First-principles data

DFT-r2SCAN predicts that CdHfO3 (R3c) (R3 order with 100% unlike pairs) has a calculated bandgap of 3.01 eV.
MN15 predicts that C14H16Cu2N8S4 (P-1) (at 0.5 GPa) has a calculated bandgap of 3.46 eV.
optB88-vdW gives C5H4N2O2 (P21/m) (-1% uniaxial strain along [010]) a calculated bandgap of 2.83 eV.
DFT (LDA) gives SnZr2Te3Se3 (P3m1) a calculated bandgap of 0.00 eV.
DFT-HSE06 predicts that Al3N2As (Cmc21) (+2.25% biaxial strain in the (001) plane, other dimensions held) has a calculated bandgap of 2.55 eV.
vdW-DF-cx gives GeSbS (C2/m) a calculated bandgap of 0.00 eV.
DFT-PBEsol predicts that AgPbOBr (P4/nmm) has a calculated bandgap of 0.22 eV.
DFT-HSE06 predicts that YbAsO4 (I41/amd) (+3% uniaxial strain along [001], other dimensions held) (remark: 4f levels left out) has a calculated bandgap of 5.71 eV.
DFT-r2SCAN gives Zr2CoNiSi2 (C2/m) (+0.75% uniaxial strain along [100]) a calculated bandgap of 0.00 eV.
DFT-PBEsol gives Ag6SnSO8 (I41/amd) a calculated bandgap of 0.00 eV.
DFT-HSE06 predicts that Cd2ZnSSe2 (Cmc21) (+2.4% uniaxial strain along [100]) has a calculated bandgap of 1.97 eV.
HISS predicts that Ca2Rh (Fm-3m) has a calculated bandgap of 0.00 eV.